Calculated properties

- NbNi$_{3}$ on an O-terminated diamond(001) substrate: r2SCAN interfacial energy -2.09 J/m²
- 4H-SiC–amorphous P$_{0.8}$La$_{0.2}$O$_{2.3}$ interface: r2SCAN with hybrid band edges (remark: a learned potential made the glass; this method failed a lab check: barrier for electrons) CBO (P$_{0.8}$La$_{0.2}$O$_{2.3}$ relative to 4H-SiC) 4.643 eV
- Au(111) on Y2Si2O7(110) (thortveitite structure): r2SCAN+rVV10 (remark: this method failed a lab check: a work of adhesion's change between two substrates) work of interfacial separation per unit area 0.69 J/m², work of adhesion (limited to the metal's work of cohesion) 0.69 J/m², θ$_{c}$ 116 degrees
- cubic C(100)/Zr$_{3}$GeO$_{8}$(001) stack: r2SCAN+rVV10 with HSE06 band edges ΔE$_{v}$ (C relative to Zr$_{3}$GeO$_{8}$) 2.87 eV, ΔE$_{c}$ (C relative to Zr$_{3}$GeO$_{8}$) 2.46 eV
- ZnTe(110)/InGaAs$_{2}$(100) [zincblende (110)] junction: r2SCAN+rVV10 interface separation work (W$_{sep}$) 1.18 J/m², closest approach of atoms across the junction 2.40 angstrom, interface dipole -0.11 eV
- Zn$_{0.1875}$Mg$_{0.8125}$S$_{0.875}$Se$_{0.125}$/Mg$_{0.0625}$Zn$_{0.9375}$Se on a (001) GaAs substrate: HSE06+SOC ΔE$_{c}$ (Mg0.0625Zn0.9375Se relative to Zn0.1875Mg0.8125S0.875Se0.125) -0.401 eV, ΔE$_{v}$ (Zn0.1875Mg0.8125S0.875Se0.125 relative to Mg0.0625Zn0.9375Se) -1.186 eV, calculated E$_{g}$(Zn$_{0.1875}$Mg$_{0.8125}$S$_{0.875}$Se$_{0.125}$) 3.958 eV, calculated E$_{g}$(Mg0.0625Zn0.9375Se) 2.371 eV
- vertical W$_{0.75}$Mo$_{0.25}$Te$_{2}$/MoSeS heterostructure of monolayers: r2SCAN+rVV10 adhesion energy 17.74 meV Å⁻², interlayer separation 3.611 angstrom, interface dipole -0.158 eV
- Fm-3m Au(100) on I-43m Ca4Al6O13(100): r2SCAN+rVV10 d$_{min}$ (film–substrate) 2.26 angstrom, interface dipole 1.75 eV